Simulation summary

| Formula | Space group | System | Method | Remark | Result |
|---|---|---|---|---|---|
| monoclinic Al5N2SbP2 | Cm | - | WC | - | D(E) averaged from about 0.4 eV below to about 0.4 eV above EF 0.109 states/eV per atom; excess enthalpy over a mechanical mixture of Imm2 Al5N2P3 and Imm2 Al5N2Sb3 8.312 meV/atom |
| orthorhombic BaSr2O3 | Cmcm | - | GGA-PBEsol | doubtful | harmonic mean of the directional hole effective masses 0.791 m0 |
| rhombohedral LaPd2Ga | R-3m | - | WC | - | D(E) averaged from about 0.2 eV below to about 0.2 eV above EF 0.538 states/eV per atom; mean Fermi speed 5.443 10⁵ m/s |
| orthorhombic RbMg3ZnPAs2 | Pmm2 | - | HSE06 hybrid DFT | - | calculated band gap Eg 1.81 eV |
| orthorhombic V3Cu | Cmmm | at 10 GPa | DFT-LDA | without LO-TO splitting | ω_max(Γ) 306 cm-1 |
| MgPb2SnTe4 | P2/m | - | r2SCAN meta-GGA | - | mean atomic volume 32.1 A^3/atom |
| cubic MgHf3N | Pm-3m | - | SevenNet-0 (machine-learned potential) | without LO-TO splitting | ω_max(Γ) 434 cm-1 |
| monoclinic Sr6AsN | C2/m | uniaxial strain ∥ [100]: -2% | r2SCAN+D3(BJ)-ATM | - | D(E) averaged from about 0.2 eV below to about 0.2 eV above EF 0.765 states/eV per atom; strain energy Es 1.762 meV/atom; uniaxial stress σ (positive in tension) -0.646 GPa |
| orthorhombic ordered Al0.5Ga0.5Sb0.25As0.75 | Pmm2 | (001) in-plane biaxial strain of +0.75% | GFN1-xTB (tight binding) | - | strain energy Es 0.605 meV/atom; ⟨σ∥⟩ (tension positive) 0.528 GPa |
| tetragonal KPt2P2 | I4/mmm | - | r2SCAN+SOC | - | D(E) averaged from about 0.2 eV below to about 0.2 eV above EF 0.407 states/eV per atom |
| rhombohedral YLuO3 | R32 | - | PET-OMat-S (machine-learned potential) | - | incompressibility 146 GPa |
| tetragonal CaLa | P4/nmm | - | DFT-LDA | doubtful | mean Fermi speed 1.763 10⁵ m/s |
| hexagonal ZrNbSiC | P63mc | - | GGA-PBEsol | - | formation enthalpy -0.75 eV per atom |
| monoclinic SnPbBe2SeTe3 | Pm | - | HSE06 hybrid DFT | - | mean atomic volume 27.9 A^3/atom |
| Lu2Sc4Bi3Te3 | C2/m | - | HSE06 hybrid DFT | - | calculated band gap Eg 0.00 eV |
| tetragonal Ni5AsTe2 | I4/mmm | - | rVV10 | without LO-TO splitting | ω_max(Γ) 262 cm-1 |
| monoclinic lithium orthotantalate | C2/m | - | r2SCAN meta-GGA | - | average electronic part of the relative permittivity 3.715; orientationally averaged refractive index in the long-wavelength limit 1.927 |
| tetragonal AgRuAu2 | I-4m2 | - | GGA-PBEsol | - | total magnetic moment per atom 0.42 μB/atom |
| CrMn2Ga | Fm-3m | +2.4% biaxial strain in the (001) plane, other dimensions held | SOGGA | doubtful | D(E) averaged from about 0.2 eV below to about 0.2 eV above EF 0.883 states/eV per atom; mean Fermi speed 1.803 10⁵ m/s; spin polarisation near the Fermi level -88.17 %; maximum atom-resolved spin moment 1.236 μB; strain energy Es 18.08 meV/atom; ⟨σ∥⟩ (tension positive) 9.976 GPa |
| monoclinic ordered Al0.5In0.5NbO4 | Cm | - | r2SCAN meta-GGA | - | mean atomic volume 13.1 A^3/atom |
| CoNi3 | R-3m | - | EAM (force field) | - | C44 32.30 GPa; Poisson's ratio (Voigt–Reuss–Hill average) 0.418; speed of sound (longitudinal, polycrystalline) 5.056 km s⁻¹; transverse sound velocity vt of the polycrystalline aggregate 1.898 km s⁻¹; ΘD (elastic) 287.7 K |
| VRuIrGa | F-43m | - | MACE-MPA-0 (machine-learned potential) | - | speed of sound (longitudinal, polycrystalline) 5.269 km s⁻¹; transverse sound velocity vt of the polycrystalline aggregate 2.503 km s⁻¹; ΘD (elastic) 350.1 K |
| rhombohedral Au3Ag2Sn | R32 | keeping the Au3In2Sn lattice | DFT-LDA | - | D(E) averaged from about 0.2 eV below to about 0.2 eV above EF 0.368 states/eV per atom |
| tetragonal indium bismuthide | P4/nmm | - | GGA-PBEsol | - | D(E) averaged from about 0.2 eV below to about 0.2 eV above EF 0.269 states/eV per atom; mean Fermi speed 6.649 10⁵ m/s |